First-principles data

Ni7Fe5 in P4/mmm / r²SCAN+rVV10 / density: 8.73 g/cc / energy relative to the most stable decomposition products: 2 meV per atom / cohesive energy of the solid: 5.03 eV per atom / Fermi-level density of states: 0.52 per eV per atom
Mg4Se3S in Pmm2 / r²SCAN+rVV10 / density: 3.03 g/cc / energy relative to the most stable decomposition products: 36 meV per atom / cohesive energy of the solid: 3.80 eV per atom
In2Zn5Te8 in I-4m2 / DFT-r2SCAN / density: 5.59 g/cc / energy relative to the most stable decomposition products: 11 meV per atom / cohesive energy of the solid: 2.55 eV per atom
RhNi4Nb in Cm / DFT-r2SCAN / density: 9.76 g/cc / energy relative to the most stable decomposition products: 79 meV per atom / cohesive energy of the solid: 5.27 eV per atom / Fermi-level density of states: 0.91 per eV per atom